First-principles data

[r2SCAN] AlBe3LiS5 (No. 33): electronic permittivity = 4.63, lowest optical vibration at Γ = 75 cm⁻¹, highest vibration at Γ, with the longitudinal shift = 640 cm⁻¹, mean frequency of the polar vibrations = 454 cm⁻¹
[r2SCAN] PbFCl-type OSZr: electronic permittivity = 9.23, lowest optical vibration = 166 cm⁻¹, highest vibration at Γ, with the longitudinal shift = 642 cm⁻¹, largest principal refractive index = 3.07, largest principal Born charge of Zr = 5.62 e
[r2SCAN] double perovskite O6ScSr2Ta (No. 14): electronic permittivity = 4.29, lowest optical vibration at Γ = 79 cm⁻¹, highest vibration at Γ, with the longitudinal shift = 832 cm⁻¹, mean frequency of the polar vibrations = 175 cm⁻¹
[r2SCAN] CsSbS2 (C2/c): electronic permittivity = 4.51
[r2SCAN] Bi3LaS6 (No. 31): electronic permittivity = 10.59
[r2SCAN] Ca6GeO18Ti5 (No. 4): electronic permittivity = 5.33, lowest optical vibration at Γ = 100 cm⁻¹, highest vibration at Γ, with the longitudinal shift = 819 cm⁻¹, mean frequency of the polar vibrations = 122 cm⁻¹
[r2SCAN] B2Cs2O5Pb (No. 5): electronic permittivity = 2.92, lowest optical vibration at Γ = 51 cm⁻¹, highest vibration at Γ, with the longitudinal shift = 1381 cm⁻¹
[HSE06] Y2O2(O2) (C2/m): electronic permittivity = 3.54, lowest optical vibration at Γ = -105 cm⁻¹, highest vibration at Γ, with the longitudinal shift = 982 cm⁻¹
[r2SCAN] Mo2Nb2O11 (No. 12): electronic permittivity = 4.84
[r2SCAN] Br2HgLi2O (No. 36): electronic permittivity = 3.51
[HSE06] ordered TaPdGa0.5Al0.5 (No. 115): electronic permittivity = 22.56, lowest optical vibration at Γ = 123 cm⁻¹, highest vibration at Γ, with the longitudinal shift = 314 cm⁻¹
[r2SCAN] LiNaO4W (No. 63): electronic permittivity = 2.76, lowest optical vibration = -146 cm⁻¹, highest vibration at Γ, with the longitudinal shift = 977 cm⁻¹